Computed values

Compound; Case; Theory; Remark; Vertical trap level E_T − E_V(a-La2O3) for charge -1 → -2 [eV]; Relaxation energy after the vertical transition from charge -1 to -2 [eV]; Configuration-coordinate difference ΔQ between the -1 and -2 charge states [amu^½ Å]
interstitial O near the interface of amorphous La2O3 on amorphous SiO2; 2.7 Å into the amorphous La2O3 from interface 1, bonded to 2 La + 1 O at charge 0, bonded to 3 La + 1 Si at charge -2; HSE06; "one site in one model; a metastable level; includes a wider rearrangement of the stack; the defect moves or rebonds away from this site; not converged with the cell's size; this method missed its lab check; includes rebonding"; 2.94; 1.73; 6.9